DFT results

Formula & Space group & System & Theory & Remark & Formation energy per atom [eV atom⁻¹] \\
\hline
monoclinic Ge$_3$O$_8$Sn & C2/m, No. 12 & - & DFT (r2SCAN) & - & -1.84 \\
Mo2WIn3O12 & C2/m & - & DFT (LDA) & doubtful: it includes the strain energy of another functional's geometry & -2.11 \\
orthorhombic Cr$_3$GaN & Cmcm, No. 63 & - & DFT-PBEsol & doubtful & -0.32 \\
tetragonal FNbO$_3$Rb$_2$ & I4mm, No. 107 & - & vdW-DF2 & - & -2.92 \\
monoclinic O$_4$PtTi & P2/m, No. 10 & - & SevenNet-l3i5 (machine-learned potential) & - & -1.74 \\
monoclinic CdGeRb$_4$SnZn & Cm, No. 8 & ordered, space group Cm, 50% unlike pairs & PET-OMat-S (machine-learned potential) & - & -0.15 \\
cubic BaPd$_4$Y & F$\bar{4}$3m, No. 216 & - & RPA@r²SCAN & - & -0.61 \\
orthorhombic CaGaLaSn & Amm2, No. 38 & - & DFT (r2SCAN) & - & -0.76 \\
Fe3PbTe2 & P63/mmc & - & r²SCAN+rVV10 & - & 0.19 \\
SrMg2Au2Si2 & R-3m & - & hybrid DFT (HSE06) & - & -0.51 \\
trigonal CoCuNaSeTe & P3m1, No. 156 & - & SOGGA & doubtful: it includes the strain energy of another functional's geometry & -0.23 \\
cubic LiO$_2$ & Fm$\bar{3}$m, No. 225 & - & DFT (LDA) & - & -0.30 \\
cubic Cl$_6$SnTl$_2$ & Fm$\bar{3}$m, No. 225 & - & WC & doubtful: it includes the strain energy of another functional's geometry & -1.03 \\
Y3Cu3SeS5 & P31m & - & r²SCAN+D3(BJ) & doubtful: it includes the strain energy of another functional's geometry & -1.63 \\
monoclinic B$_2$MoV & Cc, No. 9 & - & r²SCAN+rVV10 & doubtful: it includes the strain energy of another functional's geometry & -0.73 \\
orthorhombic AgMgTe$_4$Zn$_2$ & Ama2, No. 40 & - & hybrid DFT (HSE06) & - & -0.51 \\